[r2SCAN+rVV10] wurtzite AlN with 16.7% Zn and 16.7% Zr on the cation sublattice, (0001)-oriented film at 0% biaxial strain, single Al32Zn8Zr8N48 special quasirandom structure, lowest unconstrained polarization-switching path found for 48 formula units: volume per cation at the transition state = 22.82 Å3, axial ratio c/a at the transition state = 1.578, calculated bandgap energy (at the transition state) = 2.02 eV
[r2SCAN+rVV10] zinc blende AlN co-doped with 8.33% Li and 16.7% Si on the cation sites, stress-free, Al36Si8Li4N48 SQS supercell, one configuration: cell volume normalised by the number of cation sites = 20.44 Å3